Simulation summary

GaAl6Sb7 (space group I-4m2); DFT-PBEsol; lattice parameter along the a axis 4.362 Å; c 43.03 Å